Simulation summary

LaYPt₂ (Amm2, No. 38), Ca_La defect, 1/6 substitution by PET-OMAD-S (machine-learned potential) -> substitutional energy 0.58 eV
In₃GaAl₂Sb₆ (P2, No. 3), Si_Al defect, 1/4 substitution by DFT (PBEsol) (remark: doubtful) -> substitutional energy 1.20 eV
Ti3NiS6 (P-31c), Hf substituting for Ti (site 2 of 2), 1 in 12 by DFT (PBEsol) -> substitutional energy -0.21 eV
Sc₂CoAl₄Ge₂ (I4/mmm, No. 139), In_Ge defect, 1/8 substitution by DFT-LDA (remark: doubtful: it includes the strain energy of another functional's geometry) -> substitutional energy 0.97 eV
BeHg₅Te₆ (Cm, No. 8), Au_Hg defect (site 1 of 3), 1/15 substitution by r2SCAN+D3(BJ)-ATM -> substitutional energy 0.69 eV
In2SnO5 (Cmcm), Ga substituting for In, 1 in 8 by PET-MAD-S 1.6 (machine-learned potential) -> substitutional energy -0.26 eV
Fe₂Si (P-3m1, No. 164), Sb_Si defect, 1/12 substitution by HSE06 hybrid DFT (remark: doubtful: it includes the strain energy of another functional's geometry) -> substitutional energy 1.47 eV
MnFePt3Ni3 (P-4m2), Cr substituting for Mn, 1 in 4 by r2SCAN meta-GGA -> substitutional energy 0.83 eV
TaMoSe2Te2 (P3m1), As substituting for Te (site 1 of 4), 1 in 12 by SevenNet-l3i5 (machine-learned potential) (remark: doubtful: it includes the strain energy of another functional's geometry) -> substitutional energy 0.17 eV
ZnSiO₃ (Ibam, No. 72), Sn_Si defect, 1/12 substitution by optB86b-vdW (remark: doubtful: it includes the strain energy of another functional's geometry) -> substitutional energy 4.62 eV
BaPtP₂ (P2/m, No. 10), Cu_Pt defect, 1/8 substitution by HSE06 hybrid DFT -> substitutional energy 2.22 eV
LaZrSi (P4/nmm), Ta substituting for Zr, 1 in 8 by HSE06 hybrid DFT (remark: doubtful: it includes the strain energy of another functional's geometry) -> substitutional energy 0.37 eV